We ran r²SCAN shifted to the HSE06 gap on CdLa$_{2}$O$_{4}$ [C2/m] and found that its onset of direct absorption at 1 per μm is 4.01 eV, its calculated onset above band gap is 0.27 eV, its onset of direct absorption at 10 per μm is 5.19 eV, its direct absorption at 589 nm is 0.00 per μm and its efficiency of an ideal solar cell 0.5 μm thick by direct absorption is 0.2 %.